Formula	Space group	Case	Functional	Remark	Result
AgCu$_2$S$_2$TaTe$_2$	P2	-	DFT-r2SCAN	-	calculated band gap 1.5 eV
BiGaNi$_2$	Pmn2$_1$	-	MACE-MPA-0 (machine-learned potential)	-	lowest optical phonon at the zone centre (negative if imaginary) 64.24 cm⁻¹
Al$_2$GaNP$_2$	P3m1	Ge-on-Ga substitution, 1 in 4	DFT-PBEsol	-	lattice constant a 3.670 Å; lattice constant c 8.922 Å; mean distance from the doped site to its 4 nearest neighbours 2.206 Å; change in volume per atom 0.928 %
AsPTa$_2$	-	(010)-cut slab, about 8 Å thick ({100} on the underlying tetragonal axes), with Ge for the outermost As	rev-vdW-DF2	-	work function 4.9 eV
Al$_4$As$_2$PSb	Pm	-	PW91	-	hole mass (harmonic mean over directions) 0.263 m_e
AlAs$_4$In$_3$(010) surface	Cm	6.3 Å film	HSE06@PBE	-	calculated smallest direct gap 1.213 eV
InB2N3	P3m1	Ge substituting for In (site 2 of 2), 1 in 8	DFT-PBEsol	-	substitution energy -2.0 eV
Pb$_4$Se$_5$Sn(11$\bar{2}$0) surface	R$\bar{3}$m	8.7 Å film	DFT-r2SCAN	-	electron affinity 3.6 eV
N$_2$SnZn(11$\bar{2}$0) surface	R3m	5.1 Å film	DFT-PBE	-	surface energy 1.2 J/m²
ReTi(010) surface	Cmmm	9.1 Å film	PET-OMAD-S (machine-learned potential)	-	surface energy 2.6 J/m²
N$_3$Ti$_2$Zr	P$\bar{3}$m1	neutral N interstitial, 24-atom cell, from the pure elements	DFT (LDA)	doubtful: it includes the strain energy of another functional's geometry	defect formation energy 3.7 eV
AlAu(001) surface	Pnma	6.3 Å film	DFT-PBEsol	-	mean distance to the nearest neighbour 2.557 Å; distance between the film's outermost nuclei 4.700 Å; shortest distance between two atoms 2.549 Å
In$_2$Sb$_2$Se$_3$Te$_3$	-	freestanding sheet	LAK	doubtful: it includes the strain energy of another functional's geometry	energy of mixing from InSbTe3 and InSbSe3 as such sheets 20.98 meV/atom
AlGa$_3$In$_2$P$_6$	P3m1	neutral Ga monovacancy (site 3 of 3), 36-atom cell	HSE06+D4	doubtful: the moment doesn't fit the electron count, so bands are partly filled on this k-mesh	calculated widest gap near the Fermi level 1.020 eV; calculated gap between filled and empty levels 0.000 eV; net spin moment of the cell 2 μB; largest spin moment on one atom 0.290 μB
Pb	-	(0001) film, about 15 Å thick	DFT-PBE	-	density of states within about 0.2 eV of the Fermi level 0.659 states/eV per atom
CdS$_4$SeZn$_4$	R3m	-	DFT-PBEsol	-	hole mass (harmonic mean over directions) 0.325 m_e